Computed values

Q: What does r²SCAN+rVV10 give for monoclinic Ti2O5C2N2 [Cm]?
A: The total (electronic + ionic) dielectric constant is 22.5.

Task: estimate the r²SCAN+rVV10 result for CsHBr2 [Cmce].
Answer: net magnetic moment μ 0.00 Bohr magnetons per atom

Experimentally, TeI (α, P-1) has a formation enthalpy of -7.91 kJ/mol (298.15 K, e.m.f.).
Task: estimate the optB86b-vdW result for TeI [Cm].
Answer: ΔEf -0.07 eV per atom

Task: estimate the r2SCAN meta-GGA result for MgSiSb2 [I-42d].
Answer: volumetric mass density 4.07 g/cm^3, E_hull (compound itself excluded from the hull) 95 meV/atom and crystal binding energy relative to isolated atoms 2.99 eV per atom